Computed values

InGaZnO4 (amorphous, low density, 5.24 g/cm³), O atom (neighbours Ga at 1.84 Å (which has 3 O), Ga at 1.85 Å (4 O), Zn at 2.13 Å (4 O); 3.4 Å from the defect) at an O vacancy holding one H (charge 0; as H on metal; the missing O was bonded to 2 Ga and 1 Zn; nearest metals Zn at 1.6 Å, Ga at 1.9 Å, Ga at 2.7 Å, Zn at 2.8 Å and Zn at 3.6 Å) by r²SCAN (remark: a learned potential made the glass; this form is never the stable one in HSE06) -> s-projected atomic spin population (PAW sphere) 0.005 electrons, p-projected spin density integrated over the atomic PAW sphere 0.055 electrons
amorphous In-Ga-Zn oxide (In:Ga:Zn = 2:3:1), H atom (neighbours Ga at 1.62 Å (which has 4 O), In at 2.07 Å (6 O); nearest O at 2.35 and 2.58 Å) at an O vacancy with one H 3.4 Å away (charge 0; as H on metal; the missing O was bonded to 2 In and 2 Ga; the metals nearest to the vacant site are In at 2.2 Å, In at 2.3 Å, Zn at 2.4 Å, In at 2.7 Å and Ga at 3.2 Å) by HSE06 on r2SCAN geometries (remark: a learned potential made the glass; this form is never the stable one in HSE06) -> s-projected atomic spin population (PAW sphere) 0.001 electrons